First-principles data

Task: estimate the rev-vdW-DF2 result for Bi incorporated on the Se sublattice (next to 3 Mo) in trigonal MoWSe$_{2}$Te$_{2}$ (P3m1, no. 156) (substitution level 1/8).
Answer: a-axis length 3.430 Å, unit cell dimension c 13.68 Å, mean distance between the dopant and its 3 nearest neighbours 2.853 Å and volumetric strain based on volume per atom 1.358 %